First-principles data

AgRuCl6 [R-3] was studied in r2SCAN + spin-orbit coupling, where its Ru orbital moment for magnetization along [0.05 −0.13 1] equals 0.025 μB, its Cl orbital moment for magnetization along [0.05 −0.13 1] equals 0.006 μB, its Ru orbital moment for magnetization along [1 0.52 0] equals 0.021 μB and its Cl orbital moment for magnetization along [1 0.52 0] equals 0.005 μB.
F at the Te position (F_Te) in marcasite-type RuTe₂ was studied in DD-RSH-CAM, where its (0/1-) level relative to the valence band maximum equals 0.23 eV and its (0/1-) level's depth below the conduction band minimum equals 0.72 eV.
Ba3AlGe2 [Pnma] was studied in r2SCAN, where its total density of states (TDOS) at E_F equals 0.23 per eV per atom and its unrenormalized Sommerfeld coefficient γ_0 equals 3.30 mJ/(mol K²).
Within r2SCAN, Zr3NiIr2Zn2Ga [Amm2] is found to have an electric field gradient (EFG) V_zz at iridium nuclei of 33.6 ×10²¹ V/m² and a η_Q(Ir) of 0.09.
Within r2SCAN + spin-orbit coupling, FeSiB [C2/m] is found to have a magnetic anisotropy constant K of 0.098 MJ/m³ and a MCA energy of 0.018 meV per magnetic atom.
Mn₂N [Cmcm, no. 63] was studied in r2SCAN, where its bulk modulus K equals 117 GPa.
Within r2SCAN shifted to the HSE06 gap, BaRuPoO6 [P312] is found to have an index of refraction at 589 nm of 1.88.
Within r2SCAN+rVV10 with HSE06 band edges, orthorhombic Sb₂S₃(101) with a monoclinic Bi₂Se₃O₁₀(100) overlayer (remark: this method missed its lab check) is found to have a ΔE_c (Bi₂Se₃O₁₀ relative to Sb₂S₃) of 0.57 eV.
Within r2SCAN+U+rVV10 shifted to the HSE06 gap, Cs₃TlV₂Cl₉ [C2/m, no. 12] is found to have an energy at which direct absorption first reaches 1 per micrometre of 0.76 eV.
Within r2SCAN, Pd2Si on ZnO(000-1) is found to have an interface energy per unit area of 0.81 J/m2.
AuGaBr₅ [C2/c, no. 15] was studied in r2SCAN+rVV10, where its electric field gradient (EFG) V_zz at gold nuclei equals -12.4 ×10²¹ V/m², its η_Q(Au) equals 0.97, its magnitude of e²qQ/h at the Au site equals 164 MHz and its position of the highest-frequency peak in the gold NQR spectrum equals 94.2 MHz.
CoPt5 [C2/m] was studied in r2SCAN, where its mean atoms-in-molecules (AIM) basin volume for Pt equals 15.8 Å3.
C15 MgCu₂ was studied in rev-vdW-DF2, where its stiffness matrix element C33 equals 131 GPa, its stiffness matrix element C44 equals 45.1 GPa and its stiffness matrix element C66 equals 45.1 GPa. In experiments on MgCu2 (Fd-3m), the C44 is 42.3 GPa.
Fe-Ta metallic glass (10 at.% Ta, balance Fe) was studied in r2SCAN (remark: a learned potential made the glass), where its Young's modulus E equals 119.493 GPa.
the HgₓMg₁₋ₓS (x = 0.4375)/Al₀.₁₈₇₅Ga₀.₈₁₂₅P₀.₅₆₂₅Sb₀.₄₃₇₅ interface on Hg₀.₄₃₇₅Mg₀.₅₆₂₅S(110) was studied in HSE06 + spin-orbit coupling (remark: this method failed a lab check: barrier for electrons), where its ΔE_c (Al₀.₁₈₇₅Ga₀.₈₁₂₅P₀.₅₆₂₅Sb₀.₄₃₇₅ relative to Hg₀.₄₃₇₅Mg₀.₅₆₂₅S) equals 0.885 eV.
Ti4IrBi2 [I4/mcm] was studied in r2SCAN, where its electric field gradient (EFG) V_zz at iridium nuclei equals -10.8 ×10²¹ V/m² and its η_Q(Ir) equals 0.23.
La at the Ba position (La_Ba) in BaMg₃(CO₃)₄ [R32, no. 155] (in the growth that favours it most) was studied in r2SCAN with HSE06 band edges (remark: further charges may be stable), where its formation energy in the +1 charge state with the Fermi level at the valence band maximum equals -3.10 eV, its formation energy in the 0 charge state with the Fermi level at the valence band maximum equals 1.97 eV, its formation energy in the -1 charge state with the Fermi level at the valence band maximum equals 7.00 eV, its formation energy in the -2 charge state with the Fermi level at the valence band maximum equals 12.91 eV and its formation energy in the -3 charge state with the Fermi level at the valence band maximum equals 19.09 eV.
Within r2SCAN+rVV10 with HSE06 band edges, I-4 Ni3P(110) on Pnma SnS(100) (remark: this method failed a lab check: a barrier's change between two metals on one substrate) is found to have an electron barrier height of 0.41 eV.
Within r2SCAN + spin-orbit coupling, Zr₆TiRh₅ [Immm, no. 71] is found to have a m_orb(Ti) for M ∥ c of -0.025 μB and an orbital magnetic moment of titanium with spins along the a axis of -0.026 μB.
Within r2SCAN with HSE06 band edges, F at the O position (F_O) in ordered Hf₀.₈₇₅Zr₀.₁₂₅O₂ [P1̄, no. 2] (site 2i at 0.24 0.95 0.36, in the growth that favours it most) (remark: further charges may be stable) is found to have a formation energy in the 0 charge state with the Fermi level at the valence band maximum of 0.76 eV.
Pt₂InSb [P6̄m2, no. 187] was studied in r2SCAN, where its electric field gradient (EFG) V_zz at platinum nuclei equals -21.4 ×10²¹ V/m² and its η_Q(Pt) equals 0.00.
A neutral Sn vacancy (V_Sn) in Ag₂MgSnS₄ [P4̄2m, no. 111] (Sn-rich) was studied in r2SCAN, where its unrelaxed defect formation energy equals 6.11 eV.
Sc₄CoPd₂ [R3̄m, no. 166] was studied in r2SCAN + spin-orbit coupling, where its Co orbital moment for magnetization along [0.50 1 0.27] equals 0.048 μB and its orbital magnetic moment of cobalt with spins along the a axis equals 0.048 μB.
MgFeIrO₆ [P3̄1c, no. 163] was studied in r2SCAN+U, where its magnitude of e²qQ/h at the Mg site equals 0.335 MHz, its position of the highest-frequency peak in the magnesium NQR spectrum equals 0.100 MHz and its electric field gradient (EFG) V_zz at iron nuclei equals 0.18 ×10²¹ V/m².
Ca₂AgIrO₆ [P1, no. 1] was studied in r2SCAN, where its η_Q(Ag) equals 0.32, its electric field gradient (EFG) V_zz at iridium nuclei equals -12.0 ×10²¹ V/m², its η_Q(Ir) equals 0.43, its magnitude of e²qQ/h at the Ir site equals 237 MHz and its position of the highest-frequency peak in the iridium NQR spectrum equals 122 MHz.
Recoil-free γ-ray resonance absorption by gold-197 in Cu₅Au [Cm, no. 8] was studied in r2SCAN, where its Au quadrupole splitting equals -1.01 mm/s, its electric field gradient (EFG) V_zz at gold nuclei equals -9.22 ×10²¹ V/m² and its η_Q(Au) equals 0.44.
YAuSe₂ [Ima2, no. 46] was studied in r2SCAN, where its electric field gradient (EFG) V_zz at gold nuclei equals -28.7 ×10²¹ V/m², its η_Q(Au) equals 0.64, its magnitude of e²qQ/h at the Au site equals 380 MHz and its position of the highest-frequency peak in the gold NQR spectrum equals 203 MHz.
BaPd2Zn2 [Fddd] was studied in r2SCAN, where its elastic stiffness C66 equals 3.5 GPa.
MnCrVS₄ [Cm, no. 8] was studied in r2SCAN, where its rms vibrational amplitude of V in the a direction at 298 K equals 0.076 angstrom, its rms displacement u_rms of V along [010] at T = 298 K equals 0.081 angstrom, its rms displacement of V along c at 298 K equals 0.077 angstrom, its rms vibrational amplitude of S in the a direction at 298 K equals 0.082 angstrom, its rms displacement u_rms of S along [010] at T = 298 K equals 0.079 angstrom and its rms displacement of S along c at 298 K equals 0.078 angstrom.
Within HSE06, Ti vacancy in Ca2Ti3O8 [C2/m] (site 4h at 0 0.27 0.5) is found to have a (4+/3+) level relative to the valence band maximum of 0.72 eV.
Within r2SCAN+U, NiPtIrO₆ [P3̄1c, no. 163] is found to have an electric field gradient (EFG) V_zz at nickel nuclei of 0.21 ×10²¹ V/m², a magnitude of e²qQ/h at the Ni site of 0.826 MHz, a position of the highest-frequency peak in the nickel NQR spectrum of 0.413 MHz, an electric field gradient (EFG) V_zz at iridium nuclei of 7.37 ×10²¹ V/m² and a η_Q(Ir) of 0.00.
Within r2SCAN+rVV10, In₄SnTe₃ [I4/mcm, no. 140] is found to have a η_Q(In) of 0.10, an electric field gradient (EFG) V_zz at tin nuclei of -3.39 ×10²¹ V/m² and a η_Q(Sn) of 0.00.